DFT results

Crystal, Theory, Remark, Result
a-(GeO2)0.78(SiO2)0.22, r²SCAN with HSE06's shift, a learned potential made the glass, calculated Tauc gap 5.14 eV; refractive index at 633 nm 1.603
a-Sb35Se52S13, r²SCAN+rVV10, a learned potential made the glass, density 4.932 g/cm³; Young's modulus 20.4 GPa; mean bond length 2.602 Å; formation energy -0.148 eV/atom